Q: What does r2SCAN+rVV10 give for NaPu3Cl8 (R-3m)?
A: The sizes of spin moments (with spin-orbit coupling, Pu) is 5.15 μB and the net spin moment (with spin-orbit coupling) is 16.60 μB per formula unit.

Task: estimate the r2SCAN+rVV10 result for C₁₅H₁₀F₆S₂ (P-1, No. 2).
Answer: electron mass (at 2° from [1−1−1]) 4.3 m_e